Compound  Space group  Method  Mean Bader effective charge Q_B of Mn [e]  Mean Bader effective charge Q_B of Ni [e]  Mean Bader effective charge Q_B of Ga [e]
hexagonal MnNiGa  P63/mmc  r2SCAN  0.62  -0.57  -0.05